With DFT (PBEsol), we obtain for a neutral Pt vacancy (next to 5 Sb and 1 Sn) in Pt2SnSb3 in Pm (24-atom cell, from the pure elements) an E$_f$ of 2.86 eV.

Calculations on VAlO$_3$(0 0 1) in P2$_1$/m (d$_{slab}$ = 14.0 Å) with PET-OMat-S+D3(BJ) (machine-learned potential) (remark: not the ground state) yield a surface energy σ of 0.84 J/m2.

With DFT-LDA, we obtain for a neutral Cu monovacancy ($\mathrm{V_{Cu}}$) (next to 1 Au, 1 Cu and 6 Sn) in CoAu$_2$Cu$_3$Sn$_6$ in P3m1 (calculated in a cell of 36 atoms) a near-Fermi-level density of states (DOS, window half-width ≈ 0.4 eV) of 0.464 states/eV per atom.

With optB88-vdW, we obtain for Pd substituting for Ni ($\mathrm{Pd_{Ni}}$) in NiSeS in P2$_1$3 (substitution level 1/8) a near-Fermi-level density of states (DOS, window half-width ≈ 0.4 eV) of 0.682 states/eV per atom.

Calculations on a (311) slab of platinum dialuminide (thickness t ≈ 7 Å) with WC yield a near-Fermi-level density of states (DOS, window half-width ≈ 0.2 eV) of 0.536 states/eV per atom.

Calculations on a neutral W-on-Se antisite (next to 3 W) in TaWSe4 in P-6m2 (24-atom cell) with rev-vdW-DF2 yield a near-Fermi-level density of states (DOS, window half-width ≈ 0.4 eV) of 0.516 states/eV per atom.

With DFT (PBEsol), we obtain for MnPdTe in R3m a cell parameter a of 4.389 Å and a lattice parameter c of 10.81 Å.

With HSE06 hybrid DFT, we obtain for Ir substituting for Sc ($\mathrm{Ir_{Sc}}$) in wolframite-type scandium niobate (substitution level 1/8) (remark: doubtful: it includes the strain energy of another functional's geometry) an energy of substitution of 8.46 eV.

With PBEsol+D3(BJ), we obtain for Si substituting for P (site 2 of 2) in B7N5P2 in R3m (25% Si) (remark: doubtful: the result may owe much to the strain of another method's geometry) a near-Fermi-level density of states (DOS, window half-width ≈ 0.4 eV) of 0.078 states/eV per atom.

Calculations on the (100) surface of Hf8Si in I4/mmm (13.9 Å film) with DFT (PBEsol) yield a near-Fermi-level density of states (DOS, window half-width ≈ 0.2 eV) of 1.013 states/eV per atom.

With HSE06 hybrid DFT, we obtain for Sb substituting for As ($\mathrm{Sb_{As}}$) (next to 4 Ga) in In$_3$Ga$_5$As$_8$ in Fmm2 (substitution level 1/16) (remark: doubtful: it includes the strain energy of another functional's geometry) an energy of substitution of 0.50 eV.

Calculations on the (101) surface of LiYF4 in I41/a (9.3 Å film) with DFT (PBEsol) (remark: doubtful: the cell's symmetry or starting geometry may have kept it from a lower structure) yield a CBM depth below vacuum of 1.43 eV.

With r2SCAN meta-GGA, we obtain for MgSc$_3$Pd$_{12}$ in P4/mmm a near-Fermi-level density of states (DOS, window half-width ≈ 0.4 eV) of 0.714 states/eV per atom.

Calculations on bismuth oxyselenide in I4/mmm with HSE03+SOC yield a calculated E$_g$ of 0.74 eV.

With optB88-vdW, we obtain for a neutral Ge vacancy (site 1 of 12) in SnGe6Si in Cm (32-atom cell) a near-Fermi-level density of states (DOS, window half-width ≈ 0.4 eV) of 0.168 states/eV per atom.

With DFT (PBEsol), we obtain for SnGe2Se2Te in Cmc21 a bulk modulus K of 33 GPa.